Computed values

crystal & method & Al–F distance in the transition state, breaking bond [angstrom] & ν‡ (magnitude of the imaginary frequency, fixed slab) [cm^-1] & net Bader charge of the adsorbate at the transition state [e] & E$_{ZPE}$(TS) − E$_{ZPE}$(IS) [eV] \\
\hline
Al(C$_{2}$H$_{5}$)$_{2}$F* → Al(C$_{2}$H$_{5}$)$_{2}$* + F* on Al/Ni-terminated NiAl(110) & rev-vdW-DF2 & 2.98 & 47 & -0.36 & -0.02 \\
AlClF$_{2}$* → AlClF* + F* on the Al-terminated Al$_{3}$Ti(110) surface & rev-vdW-DF2 & 3.05 & 123 & -1.60 & -0.02 \\